{"formula": "Cu12Si12O37", "sg": "#1", "xc": "r2SCAN+U", "maximum atomic magnetic moment μ_max [Bohr magnetons]": 1.08, "saturation magnetization [T]": 0.00, "energy advantage of parallel spin alignment over the best alternative arrangement [meV per magnetic atom]": -15}
{"formula": "Co2HfIn", "sg": "#225", "xc": "r2SCAN", "maximum atomic magnetic moment μ_max [Bohr magnetons]": 1.38, "saturation magnetization [T]": 0.00, "Fermi-level spin polarization magnitude [%]": 0.00, "energy advantage of parallel spin alignment over the best alternative arrangement [meV per magnetic atom]": -88}
{"formula": "Cs2Cm2O5", "sg": "#74", "xc": "r2SCAN", "maximum atomic magnetic moment μ_max [Bohr magnetons]": 5.82, "saturation magnetization [T]": 0.78, "Fermi-level spin polarization magnitude [%]": 100, "energy advantage of parallel spin alignment over the best alternative arrangement [meV per magnetic atom]": 49}
{"formula": "Ti3S4F", "sg": "#165", "xc": "r2SCAN+rVV10", "remark": "the magnetic order is undecided", "maximum atomic magnetic moment μ_max [Bohr magnetons]": 0.56, "saturation magnetization [T]": 0.00, "Fermi-level spin polarization magnitude [%]": 0.00, "energy advantage of parallel spin alignment over the best alternative arrangement [meV per magnetic atom]": -1}
{"formula": "Ni4SeS3", "sg": "#187", "xc": "r2SCAN", "maximum atomic magnetic moment μ_max [Bohr magnetons]": 1.23, "saturation magnetization [T]": 0.00}
{"formula": "Ca2Fe2As3P", "sg": "#6", "xc": "r2SCAN", "maximum atomic magnetic moment μ_max [Bohr magnetons]": 2.70, "saturation magnetization [T]": 0.00, "Fermi-level spin polarization magnitude [%]": 0.00}
{"formula": "LiLa7Fe6C14", "sg": "#38", "xc": "r2SCAN", "maximum atomic magnetic moment μ_max [Bohr magnetons]": 2.01, "saturation magnetization [T]": 0.00, "Fermi-level spin polarization magnitude [%]": 0.00, "energy advantage of parallel spin alignment over the best alternative arrangement [meV per magnetic atom]": -60}
{"formula": "Mn2BiSb", "sg": "#187", "xc": "r2SCAN", "maximum atomic magnetic moment μ_max [Bohr magnetons]": 4.02, "saturation magnetization [T]": 0.98, "Fermi-level spin polarization magnitude [%]": 9, "energy advantage of parallel spin alignment over the best alternative arrangement [meV per magnetic atom]": 94}
{"formula": "CoRuSi2", "sg": "#4", "xc": "r2SCAN", "remark": "the magnetic order is undecided", "maximum atomic magnetic moment μ_max [Bohr magnetons]": 1.05, "saturation magnetization [T]": 0.00, "energy advantage of parallel spin alignment over the best alternative arrangement [meV per magnetic atom]": -1}
{"formula": "AlV2O4", "sg": "#141", "xc": "r2SCAN+U", "maximum atomic magnetic moment μ_max [Bohr magnetons]": 1.82, "saturation magnetization [T]": 0.00, "energy advantage of parallel spin alignment over the best alternative arrangement [meV per magnetic atom]": -194}
{"formula": "CoAuTe4", "sg": "#10", "xc": "r2SCAN+rVV10", "remark": "the magnetic order is undecided", "maximum atomic magnetic moment μ_max [Bohr magnetons]": 0.19, "saturation magnetization [T]": 0.01, "Fermi-level spin polarization magnitude [%]": 42, "energy advantage of parallel spin alignment over the best alternative arrangement [meV per magnetic atom]": 0.5}
{"formula": "Co5Ni3", "sg": "Pn-3m", "xc": "r2SCAN", "maximum atomic magnetic moment μ_max [Bohr magnetons]": 2.09, "saturation magnetization [T]": 1.57, "Fermi-level spin polarization magnitude [%]": 71, "energy advantage of parallel spin alignment over the best alternative arrangement [meV per magnetic atom]": 112}
{"formula": "Cu4GeSi3O12", "sg": "#25", "xc": "r2SCAN+U+rVV10", "maximum atomic magnetic moment μ_max [Bohr magnetons]": 0.73, "saturation magnetization [T]": 0.00, "energy advantage of parallel spin alignment over the best alternative arrangement [meV per magnetic atom]": -7}
{"formula": "Co3Rh2Pt", "sg": "#63", "xc": "r2SCAN", "maximum atomic magnetic moment μ_max [Bohr magnetons]": 2.18, "saturation magnetization [T]": 1.20, "Fermi-level spin polarization magnitude [%]": 61, "energy advantage of parallel spin alignment over the best alternative arrangement [meV per magnetic atom]": 126.5}
{"formula": "KCoO2", "sg": "#33", "xc": "r2SCAN+U", "maximum atomic magnetic moment μ_max [Bohr magnetons]": 2.71, "saturation magnetization [T]": 0.00, "energy advantage of parallel spin alignment over the best alternative arrangement [meV per magnetic atom]": -244}
{"formula": "Nb2MnFe3", "sg": "#194", "xc": "r2SCAN", "maximum atomic magnetic moment μ_max [Bohr magnetons]": 2.79, "saturation magnetization [T]": 0.30, "Fermi-level spin polarization magnitude [%]": 5, "energy advantage of parallel spin alignment over the best alternative arrangement [meV per magnetic atom]": -48}
{"formula": "Ni2In2O5", "sg": "#15", "xc": "r2SCAN+U", "maximum atomic magnetic moment μ_max [Bohr magnetons]": 1.69, "saturation magnetization [T]": 0.00, "energy advantage of parallel spin alignment over the best alternative arrangement [meV per magnetic atom]": -2}
{"formula": "Ti2SeS2", "sg": "#12", "xc": "r2SCAN+rVV10", "maximum atomic magnetic moment μ_max [Bohr magnetons]": 0.39, "saturation magnetization [T]": 0.01, "Fermi-level spin polarization magnitude [%]": 18, "energy advantage of parallel spin alignment over the best alternative arrangement [meV per magnetic atom]": -7}
{"formula": "Fe3Rh4In", "sg": "P4/mmm", "xc": "r2SCAN", "maximum atomic magnetic moment μ_max [Bohr magnetons]": 3.47, "saturation magnetization [T]": 1.38, "Fermi-level spin polarization magnitude [%]": 63, "energy advantage of parallel spin alignment over the best alternative arrangement [meV per magnetic atom]": 45}
{"formula": "Ti2MoCr", "sg": "#11", "xc": "r2SCAN", "maximum atomic magnetic moment μ_max [Bohr magnetons]": 2.70, "saturation magnetization [T]": 0.00, "Fermi-level spin polarization magnitude [%]": 0.00, "energy advantage of parallel spin alignment over the best alternative arrangement [meV per magnetic atom]": -252}
{"formula": "stoiberite (Cu5V2O10)", "xc": "r2SCAN+U", "maximum atomic magnetic moment μ_max [Bohr magnetons]": 0.70, "saturation magnetization [T]": 0.00, "energy advantage of parallel spin alignment over the best alternative arrangement [meV per magnetic atom]": -9}
{"formula": "BiRuF7", "sg": "P212121", "xc": "r2SCAN+rVV10", "remark": "the magnetic order is undecided", "maximum atomic magnetic moment μ_max [Bohr magnetons]": 1.15, "saturation magnetization [T]": 0.00, "energy advantage of parallel spin alignment over the best alternative arrangement [meV per magnetic atom]": -1}
{"formula": "Mg6ZnFe17O31N", "sg": "#1", "xc": "r2SCAN", "maximum atomic magnetic moment μ_max [Bohr magnetons]": 3.84, "saturation magnetization [T]": 0.30, "energy advantage of parallel spin alignment over the best alternative arrangement [meV per magnetic atom]": -343}
{"formula": "Co2In2Si3", "sg": "#143", "xc": "r2SCAN", "remark": "the magnetic order is undecided", "maximum atomic magnetic moment μ_max [Bohr magnetons]": 0.81, "saturation magnetization [T]": 0.04, "Fermi-level spin polarization magnitude [%]": 3, "energy advantage of parallel spin alignment over the best alternative arrangement [meV per magnetic atom]": 0.0}